Simulation summary

1. diamond cubic Si, Sn-S pair (Sn<sub>Si</sub>–S<sub>Si</sub>), charge +1, spin 1/2, about C3v symmetry, nucleus: S with 3 Si at 2.41 to 2.42 Å and 1 Sn at 2.65 Å, part of the defect, 2.41 Å from the atom with the most spin: DD-PBE0 on HSE06 geometries (remark: probably depends on the cell's size) e²Qq/h of ³³S 6.93 MHz, spin density integrated over the atom's Voronoi cell 0.046 electrons